DFT results

RbPrB12O [Imm2], spin polarization neglected by DFT-r2SCAN => formation energy from the elements -0.49 eV atom⁻¹
PdCd7Si8As4P12 [P1] by r²SCANh => formation energy from the elements -0.26 eV atom⁻¹
Mn3O5(OH) [Cm] by DFT-r2SCAN => formation energy from the elements -1.88 eV atom⁻¹
Zn3MoN4 [Pmm2] by DFT-HSE06 => formation energy from the elements -0.07 eV atom⁻¹
LiMgAg3 [P4/mmm] by DFT-r2SCAN => formation energy from the elements -0.14 eV atom⁻¹
hexagonal close-packed Os by DFT-r2SCAN => formation energy from the elements 0.00 eV atom⁻¹
Bi3AsS6 [P21/m] by r²SCAN+rVV10 => formation energy from the elements -0.31 eV atom⁻¹
Ge2Te3 [P-31c] by r²SCAN+rVV10 => formation energy from the elements -0.03 eV atom⁻¹
Ir7MoN16 [P1] by DFT-r2SCAN => formation energy from the elements 0.30 eV atom⁻¹
Li2Ag5Cd [Pbam] by DFT-r2SCAN => formation energy from the elements -0.14 eV atom⁻¹
HfSiS [P4/nmm] by DFT-r2SCAN => formation energy from the elements -1.26 eV atom⁻¹
Ba3Ag4Sn4 [Immm] by r²SCAN+rVV10 => formation energy from the elements -0.45 eV atom⁻¹
Y2Ni12P7 [P-6] by DFT-r2SCAN => formation energy from the elements -0.81 eV atom⁻¹
Cu2CdSiTe2Se2 [C2] by DFT-r2SCAN => formation energy from the elements -0.34 eV atom⁻¹
Hf6Rh7Ga16 [Fm-3m] by DFT-r2SCAN => formation energy from the elements -0.65 eV atom⁻¹
Ti2PdCu2 [P4/nmm] by DFT-r2SCAN => formation energy from the elements -0.32 eV atom⁻¹
SmTiGe [I4/mmm] by DFT-r2SCAN => formation energy from the elements -0.79 eV atom⁻¹
Bi4Cu4Se9 [Pnma] by r²SCAN+rVV10 => formation energy from the elements -0.31 eV atom⁻¹
Zr4C3 [C2/m] by DFT-r2SCAN => formation energy from the elements -0.81 eV atom⁻¹
Sr5SnNb36O96 [C2] by DFT-r2SCAN => formation energy from the elements -2.93 eV atom⁻¹
Na3BrCl2 [P-3m1] by DFT-r2SCAN => formation energy from the elements -2.00 eV atom⁻¹
TaRh7 [Fm-3m] by DFT-r2SCAN => formation energy from the elements -0.29 eV atom⁻¹
Zr23IrN12 [Pmm2] by DFT-r2SCAN => formation energy from the elements -1.31 eV atom⁻¹
TiNb6Mo3 [P21/m] by DFT-r2SCAN => formation energy from the elements -0.07 eV atom⁻¹